crystal & space group & case & theory & remark & result \\
\hline
monoclinic HfO$_{2}$ & - & nearest-neighbor $\mathrm{Zr_{Hf}}$–$\mathrm{Lu_{Hf}}$ pair, charge 0, spin 1/2, about C1 symmetry, nucleus: Lu with 7 O at 2.14 to 2.33 Å, part of the defect, 2.25 Å from the atom with the most spin & hybrid DFT (HSE06) & - & net spin on the atom (in its Voronoi cell) -0.002 electrons; net s spin on the atom (in its PAW sphere) -0.001 electrons; net p spin on the atom (in its PAW sphere) -0.001 electrons; net d spin on the atom (in its PAW sphere) -0.006 electrons; net f spin on the atom (in its PAW sphere) 0.004 electrons \\
amorphous In-Zn mixed oxide with a molar In-to-Zn ratio of 5:1 & - & In atom (bonded to 6 O at 2.10 to 2.37 Å), quenched, defect-free, sample ID 6 & LAK on r2SCAN geometries & such values missed their lab check, which had only other elements; a learned potential made the glass & quadrupole coupling C_Q of ¹¹⁵In 172 MHz \\
hydroxylated anatase TiO2(001), with 4.7 terminal OH per nm² & - & Ti atom (in Br2Ti; bonded to 2 Br, and to 2 O of the surface) of the adsorbed product of the step O-H* + O-TiBr3* → (O)2TiBr2* + HBr (earlier: TiBr4 binds at O-H and loses Br as HBr), coverage 0.78 per nm² & PBEsol ΔSCF on r2SCAN+rVV10 geometries & its lab check passed, but had no case like this; the real surface's full reconstruction is left out; its calibration, in a metal, may not carry over; the product may have lower forms; less sure for a transition metal in a compound & core-level Ti 2p3/2 binding energy (from the vacuum level of the adsorbate-free surface, calibrated to one measured line) 462.49 eV \\
bond scission in Mo(NH$_{3}$)P(PF$_{3}$)* to give MoP(PF$_{3}$)* and NH$_{3}$* on a β-Mo$_{2}$N(001) slab terminated by Mo and N atoms & - & - & harmonic transition-state theory on optB88-vdW//rev-vdW-DF2 & the same calculation in rev-vdW-DF2 missed its lab check on barriers; the program warned about an electronic state & log10 of the backward rate constant in s⁻¹ (300 °C, per site at unit coverages) 8.1 \\
(100) silicon with a 2×1 dimer reconstruction and every dimer atom singly H-terminated & - & etch step (*Si)2(*SiH)SiH + H(g) → (*Si)(*SiH)SiH2 + *Si• (H• breaking the Si-Si back bond; biaxially strained by -2%), 1.14 nm² supercell & r2SCAN+rVV10 & - & zero-point correction to the reaction energy (from the separated reactants to the product) 0.19 eV \\
Aurivillius-phase SrBi2Ta2O9 & Cmc21 & B on Ta's site & DFT (r2SCAN) & this charge state isn't settled & local moment on the B atom (charge +3, in its PAW sphere) 0.00 μB; local moment on the B atom (charge +1, in its PAW sphere) -0.01 μB \\
fluorinated monoclinic HfO2(-111), with 18.3 F per nm² & - & reaction Hf(HCOO)3* + F* + HCOOH(g) → Hf(HCOO)4* + HF(g) at a top Hf atom (originally bonded to 6 F; already out on the surface, 6.3 Å from its lattice site), in a rebuilt form of the surface, 1.31 nm² cell & ωB97M-V//r2SCAN+rVV10 & not checked against measurements; includes a rearrangement of the surface; the last uptake includes an O atom's return to its site; the surface has many rebuilt forms, and lower ones may exist; the surface is metastable, as it has a lower form & reaction energy of the ligand's uptake -0.32 eV \\
β-Ga$_{2}$O$_{3}$ & C2/m & $\mathrm{Li_{Ga}}$, tetrahedral gallium position, defect charge -2 & HSE06 (partly with r2SCAN force constants) + T-matrix & not checked against measurements; the defect's scattering is probably a little low; a charged defect's resonance can depend on the cell's size; the change in the bonds probably reaches beyond the atoms calculated & lowest resonant phonon-scattering frequency (sharp or broad, from the scattering phase shifts) 5.8 THz \\
amorphous In-Ga mixed oxide with a molar In-to-Ga ratio of 2:1 & - & O atom (bonded to 3 In and 1 Ga at 1.95 to 2.39 Å), quenched, defect-free, sample ID 4 & LAK on r2SCAN geometries & such values missed their lab check; a learned potential made the glass & quadrupole coupling C_Q of ¹⁷O 2.77 MHz \\
Al$_{3}$O$_{3}$N with an amorphous structure & - & one Ne atom, energetically preferred site in one glass model, centered 2.22 Å from the nearest atom of the unperturbed network, closest approach Ne–O at 2.39 Å & rev-vdW-DF2 on r2SCAN+rVV10 geometries & not checked against measurements; a learned potential made the glass & solution energy (from the free gas, negative if bound) 0.80 eV \\
clean Ru(0001) & - & C atom (in C14H18Ru; bonded to H and 2 C, and to Ru of the surface; C-C 1.43 to 1.47 Å, C-surface Ru 2.19 Å) of reacted Ru(EtCp)2 (rearranged), surface coverage 0.99 nm⁻² & PBEsol ΔSCF on r2SCAN+rVV10 geometries & not checked against measurements; other products may be lower & core-level C 1s binding-energy shift (relative to C bonded to H, 2 C and Ru in gaseous Ru(EtCp)2, the lower in binding energy of 2 such, after adding the adsorbate-free surface's work function) -0.89 eV \\
wurtzite GaN & P6$_{3}$mc & nearest-neighbor $\mathrm{Zn_{Ga}}$–$\mathrm{Cd_{Ga}}$ pair, charge -1, spin 1/2, about C1 symmetry, nucleus: Ga with 4 N at 1.91 to 1.95 Å, 1.91 Å from the atom with the most spin & PBEsol on HSE06 geometries & - & quadrupole coupling eQVzz/h of ⁶⁹Ga -9.48 MHz; net spin on the atom (in its Voronoi cell) -0.001 electrons \\
alpha-Al$_{2}$O$_{3}$ & R-3c & nearest-neighbor $\mathrm{F_{O}}$–$\mathrm{Ca_{Al}}$ pair, charge +2, spin 1, about C1 symmetry, nucleus: Al with 6 O at 1.80 to 2.13 Å, 6.47 Å from the atom with the most spin & PBEsol on HSE06 geometries & the isotropic part lacks core polarization & isotropic ²⁷Al hyperfine coupling a -7.28 MHz; axial ²⁷Al hyperfine coupling b (A∥ = a + 2b) 0.10 MHz \\
SiO$_{2}$(101) (α-cristobalite, 4.9 single silanols/nm²) & - & band of the O-H stretch of weakly hydrogen-bonded OH bonded to Si (the higher in wavenumber of 2 such; one mode per cell) at the reacting site before the step O-HfBr3* + H → O-HfBr2* + HBr (earlier: HfBr4 binds at O-H and loses Br as HBr), 1.6 nm² supercell & r2SCAN+rVV10 & such values missed their lab check in r2SCAN+rVV10; rough for a hydrogen-bonded group & anharmonic wavenumber (Morse estimate) 3562 cm-1 \\
Pb$_{2}$ZrTiO$_{6}$ & R3m & $\mathrm{Ba_{Pb}}$, 3a site, CN = 9 (O), d$_{avg}$ = 2.77 Å & hybrid DFT (HSE06) & this charge state isn't settled & distance from the Ba atom to its nearest neighbour, O (charge +4) 2.70 Å; displacement of the Ba atom from the lattice site (charge +4) 0.34 Å; distance from the Ba atom to its nearest neighbour, O (charge 0) 2.77 Å; displacement of the Ba atom from the lattice site (charge 0) 0.29 Å \\
Ga vacancy with added 2 H near the interface of SiO2 on the polar faces of GaN & - & 3.3 Å into the GaN from its (0001) gallium-face interface with SiO$_{2}$ (interface 1) & hybrid DFT (HSE06) & one site in one model & net spin moment (charge state 0) 1 μB; largest Hirshfeld spin of one atom, on N (charge state 0) 0.74 μB \\